NiSi2 (Fm-3m), (111) surface, 6.2 Å film by GGA-PBEsol -> electronic DOS in a window of about ±0.2 eV centered on the Fermi energy 0.427 states/eV per atom
V3Mn (Cmmm), (010) surface, 6.4 Å film by GGA-PBE (remark: doubtful) -> electronic DOS in a window of about ±0.2 eV centered on the Fermi energy 1.446 states/eV per atom
Hf<sub>2</sub>TiN<sub>3</sub>(001) slab (I4/mmm, tetragonal), slab thickness = 20.2 Å by GGA-PBEsol -> electronic DOS in a window of about ±0.2 eV centered on the Fermi energy 0.356 states/eV per atom
ZrVN<sub>2</sub>(10-10) slab (R-3m, rhombohedral), slab thickness = 5.4 Å by r²SCAN -> electronic DOS in a window of about ±0.2 eV centered on the Fermi energy 0.402 states/eV per atom
simple cubic germanium (Pm-3m, cubic) by GGA-PBE -> electronic DOS in a window of about ±0.2 eV centered on the Fermi energy 0.483 states/eV per atom, avg. Fermi velocity v<sub>F</sub> 14.10 10⁵ m/s
ordered Zr<sub>0.5</sub>Ti<sub>0.5</sub>Si<sub>2</sub>(010) slab (Amm2, orthorhombic), slab thickness = 3.6 Å by GGA-PBE -> electronic DOS in a window of about ±0.2 eV centered on the Fermi energy 0.990 states/eV per atom
Heusler TiNi<sub>2</sub>Al(110) slab, slab thickness = 4.2 Å by GGA-PBEsol -> electronic DOS in a window of about ±0.2 eV centered on the Fermi energy 1.158 states/eV per atom
MnPdGe (P-62m), (10-10) surface, 10.0 Å film by GGA-PBE -> electronic DOS in a window of about ±0.2 eV centered on the Fermi energy 0.471 states/eV per atom, electron spin polarization in an energy window around E<sub>F</sub> -36.04 %, largest local magnetic moment (spin contribution) 3.453 Bohr magnetons
InSb (indium(III) antimonide), (010) film, about 9 Å thick, with bismuth in place of the outermost antimony by LDA (remark: doubtful) -> electronic DOS in a window of about ±0.2 eV centered on the Fermi energy 0.431 states/eV per atom
Ni (nickel), (111) face, slab thickness = 8.0 Å by GGA-PBE -> electronic DOS in a window of about ±0.2 eV centered on the Fermi energy 1.704 states/eV per atom, electron spin polarization in an energy window around E<sub>F</sub> -80.34 %, largest local magnetic moment (spin contribution) 0.703 Bohr magnetons
ZrTa<sub>2</sub>Si<sub>6</sub> (C222, orthorhombic) by GGA-PBE -> electronic DOS in a window of about ±0.2 eV centered on the Fermi energy 0.227 states/eV per atom, Hill shear modulus 132.2 GPa, Hill Young's modulus E<sub>H</sub> 313.6 GPa, Poisson's ratio (Voigt–Reuss–Hill average) 0.185, aggregate compressional wave velocity V<sub>P</sub> 6.750 km s⁻¹, transverse elastic wave velocity in the polycrystal 4.195 km s⁻¹
Zr<sub>2</sub>NiP(010) slab (P2<sub>1</sub>/m, monoclinic), slab thickness = 3.6 Å by LDA -> electronic DOS in a window of about ±0.2 eV centered on the Fermi energy 1.251 states/eV per atom
CoNi<sub>2</sub>Si<sub>6</sub>(100) slab (I4/mmm, tetragonal), slab thickness = 7.6 Å by GGA-PBEsol -> electronic DOS in a window of about ±0.2 eV centered on the Fermi energy 0.256 states/eV per atom
SrAu<sub>2</sub>As<sub>2</sub>(100) slab (P4/nmm, tetragonal), slab thickness = 4.5 Å by GGA-PBEsol -> electronic DOS in a window of about ±0.2 eV centered on the Fermi energy 0.436 states/eV per atom
Sb (elemental antimony), (0001) film, about 7 Å thick, with tin in place of the outermost antimony by LDA -> electronic DOS in a window of about ±0.2 eV centered on the Fermi energy 0.646 states/eV per atom
L10 CoPt(110) slab, slab thickness = 3.8 Å by revPBE -> electronic DOS in a window of about ±0.2 eV centered on the Fermi energy 1.397 states/eV per atom, electron spin polarization in an energy window around E<sub>F</sub> -75.15 %, largest local magnetic moment (spin contribution) 2.023 Bohr magnetons